{"formula": "Ni3Si", "sg": "#221", "case": "+2.25% shear strain between [110] and [001]", "xc": "MACE-MPA-0 (machine-learned potential)", "lowest zone-center optical phonon frequency (negative if imaginary) [1/cm]": 161.7}
{"formula": "SbF3", "sg": "Ama2", "case": "at 2 GPa", "xc": "rVV10", "remark": "doubtful: it relaxed to a cell whose proportions differ from the given one's by over 8%", "lowest zone-center optical phonon frequency (negative if imaginary) [1/cm]": 59.30}